According to r2SCAN meta-GGA, CoAl₄ (I4/mmm) (+2.25% shear strain between [110] and [001]) has an electron-phonon mass enhancement parameter λ of 0.315 and an electronic mean free path ℓ at room temperature of 13.44 nm.

According to HSE06 hybrid DFT, Sr2CaPbTe4 (P2/m) has a ΔHf of -1.5 eV/atom.